Computed values

## AlN (hexagonal, P63mc) with 2.78% Se occupancy on the N site (1.3×10²¹ cm⁻³), periodic array of neutral dopants, at the undoped r2SCAN lattice, site symmetry m, no spin-orbit coupling
TASK on r²SCAN geometries results
remark: not checked against measurements
spin magnetic moment per dopant atom: 1 Bohr magnetons
local spin moment m_Se: 0.00 Bohr magnetons
contribution of Se's neighbours to the magnetic moment: 0.14 Bohr magnetons

## 2H-MoS2 (P63/mmc) with Cl on 1.56% of the S sites (5.8×10²⁰ cm⁻³), bulk layered crystal, periodic array of neutral dopants, at the undoped r2SCAN+rVV10 lattice, site symmetry m, no spin-orbit coupling
TASK on r²SCAN+rVV10 geometries results
remark: not checked against measurements; another form is close in energy, and other methods may prefer it
spin magnetic moment per dopant atom: 1 Bohr magnetons
local spin moment m_Cl: 0.07 Bohr magnetons
contribution of Cl's neighbours to the magnetic moment: 0.95 Bohr magnetons